Computed values

compound  symmetry  method  remark  result
In₂Fe₂SbTe₃  Imm2  PET-OMat-S (machine-learned potential)  without LO-TO splitting  highest phonon wavenumber at q = 0 (without LO–TO splitting) 202 cm-1
Pb₂NbTaO₆  P4/mmm  hybrid DFT (HSE06)  -  computed bandgap energy 0.00 eV